{"formula": "gas-phase reaction Pt(MeCp)Me3 + HF → Pt(MeCp)Me2F + CH4", "xc": "r2SCAN-D4//PBE0-D3(BJ)", "remark": "not checked against measurements", "heat of reaction at 298 K (ΔH, negative if exothermic) [kJ mol⁻¹]": -13.2}
{"formula": "gas-phase ligand exchange between WCl5 and AlH3 to form WHCl4 and AlH2Cl", "xc": "r2SCAN-D4//ωB97X-D3(BJ)", "remark": "not checked against measurements; strong spin-orbit coupling is left out", "heat of reaction ΔH at 298 K [kJ mol⁻¹]": -73.9}
{"formula": "the gas-phase reaction SiH3N(CH3)2 → HN(CH3)2 + SiH2", "xc": "ωB97M-V//PBE0-D3(BJ)", "remark": "not checked against measurements", "ΔH_rxn at 298 K [kJ mol⁻¹]": 269.1}
{"formula": "gas-phase reaction Al(hfac)Cl2 → Al(CF3C(O)CHCO)Cl2 + CF3", "case": "hfac: hexafluoroacetylacetonate", "xc": "optB88-vdW//PBE0-D3(BJ)", "remark": "not checked against measurements", "ΔH_rxn at 298 K [kJ mol⁻¹]": 371.9}
{"formula": "gas-phase reaction PhEt → cyclo[C(CHCH3)CHCHCHCHCH] + H", "case": "PhEt: ethylbenzene", "xc": "PBE0-D3(BJ)", "remark": "not checked against measurements", "ΔH_rxn at 298 K [kJ mol⁻¹]": 347.5, "entropy of reaction at 298 K and 1 bar [J/(mol K)]": 121}
{"formula": "gas-phase ligand exchange SiH3N(CH3)2 + Al(CH3)3 → SiH3CH3 + Al(N(CH3)2)(CH3)2", "xc": "PBE0-D3(BJ)//ωB97X-D3(BJ)", "remark": "not checked against measurements", "heat of reaction ΔH at 298 K [kJ mol⁻¹]": -49.3}
{"formula": "the gas-phase silylation Nb((CH3)3CN)(N(CH3)2)3 + Si2H6 → Nb((CH3)3CN)(N(CH3)2)2(SiH3) + SiH3N(CH3)2", "xc": "PW6B95-D3(BJ)//ωB97X-D3(BJ)", "remark": "not checked against measurements", "heat of reaction ΔH at 298 K [kJ mol⁻¹]": 24.0}
{"formula": "gas-phase reaction Hf(tBu)(OMe)3 → HfH(OMe)3 + Me2C=CH2", "xc": "ωB97M-V//PBE0-D3(BJ)", "remark": "not checked against measurements", "heat of reaction at 298 K (ΔH, negative if exothermic) [kJ mol⁻¹]": 88.3, "G(products) − G(reactants) at 298 K and 1 bar [kJ mol⁻¹]": 39, "G(products) − G(reactants) at 500 K and 1 bar [kJ mol⁻¹]": 2, "G(products) − G(reactants) at 700 K and 1 bar [kJ mol⁻¹]": -34}
{"formula": "gas-phase reaction Zr(NEtMe)4 + H2S → Zr(NEtMe)3(SH) + HNEtMe", "xc": "PBE0-D3(BJ)", "remark": "not checked against measurements", "heat of reaction at 298 K (ΔH, negative if exothermic) [kJ mol⁻¹]": -53.1, "entropy of reaction at 298 K and 1 bar [J/(mol K)]": 27}
{"formula": "gas-phase reaction RhCl3 → RhCl2 + Cl", "xc": "optB88-vdW//PBE0-D3(BJ)", "remark": "not checked against measurements; a ground state's spin is unsure", "ΔH_rxn at 298 K [kJ mol⁻¹]": 249.1}
{"formula": "the gas-phase ligand exchange SiH2I2 + Al(C2H5)3 → SiHI2CH2CH3 + AlH(C2H5)2", "xc": "r2SCAN-D4//ωB97X-D3(BJ)", "remark": "not checked against measurements", "heat of reaction ΔH at 298 K [kJ mol⁻¹]": -21.5}
{"formula": "gas-phase reaction SnMe3(iBu) → SnHMe3 + Me2C=CH2", "xc": "ωB97M(2)//PBE0-D3(BJ)", "remark": "not checked against measurements", "heat of reaction at 298 K (ΔH, negative if exothermic) [kJ mol⁻¹]": 91.9}